Calculated properties

Task: estimate the DFT-HSE06 result for BaPtIn5 (P4/mmm).
Answer: calculated band gap 0.00 eV

Task: estimate the DFT-r2SCAN result for zinc-blende GaP (F-43m).
Answer: max. Γ phonon freq. (computed cell) 359.6 cm^-1

Q: What does PBEsol+D3 give for BaSe2S (P-421m)?
A: The elastic stiffness c13 is 25.01 GPa, the elastic stiffness c33 is 61.54 GPa, the elastic stiffness c44 is 29.62 GPa, the Poisson's ratio (Hill) is 0.253, the isotropic aggregate VP is 3.615 km s⁻¹ and the transverse acoustic velocity vT in polycrystalline form is 2.078 km s⁻¹.

Q: What does DFT-PBEsol give for Ag4Mg2InGa (P4/mmm)?
A: The min. optical phonon freq. at Γ (imag. as negative) is 31.71 cm^-1.

Task: estimate the HSEsol result for Ti2FeIr2NiAl2 (P-4m2) (remark: without LO-TO splitting).
Answer: maximum zone-center phonon frequency (no LO-TO splitting) 432 cm^-1

Task: estimate the DFT-r2SCAN result for BaRu2C2 (I4/mmm).
Answer: DOS near EF (about ±0.2 eV) 0.451 states/eV per atom

Task: estimate the DFT-r2SCAN result for NiPd4Al5 (P4/mmm) (lattice fixed to that of NiCu4Al5).
Answer: DOS near EF (about ±0.2 eV) 0.300 states/eV per atom

Task: estimate the optPBE-vdW result for Co2P2SeS (P21) (remark: doubtful).
Answer: harmonic mean of the directional hole effective masses 0.476 m0

Q: What does DFT-PBEsol give for SnSi5C6 (P3m1)?
A: The average volume per atom is 11.2 Å^3/atom.

Q: What does DFT-HSE06 give for LuHfPd2 (Pm)?
A: The DOS near EF (about ±0.4 eV) is 0.463 states/eV per atom and the E_mix (ref. LuPd and HfPd, both Cmcm) is 28.74 meV per atom.

Task: estimate the DFT-PBEsol result for SrMg2SbBi (P3m1).
Answer: elastic stiffness c13 21.46 GPa, elastic stiffness c33 63.63 GPa, elastic stiffness c44 27.71 GPa, Poisson's ratio (Hill) 0.231, isotropic aggregate VP 3.767 km s⁻¹ and transverse acoustic velocity vT in polycrystalline form 2.227 km s⁻¹

Task: estimate the vdW-DF2 result for LaC2 (Fmmm).
Answer: DOS near EF (about ±0.4 eV) 0.364 states/eV per atom